Simulation summary

Within sX-LDA, a sheet of Te2As2S (two layers, parallel, Te over As) is found to have an ionization potential of 5.24 eV.
A 2D slab of scandium selenide Sc2Se3 (parallel-stacked bilayer with Se directly above non-interfacial Se) was studied in r2SCAN meta-GGA, where its ionization potential equals 6.65 eV.
Within HSE03, a 2D slab of SSb2Se2 (bilayer, one layer rotated by 180°, Se directly above Se) is found to have an ionization potential of 5.51 eV.
Within HSE06+D3, a 2D slab of BrLuO (bilayer, parallel stacking, Br over Br) is found to have an ionization potential of 7.98 eV.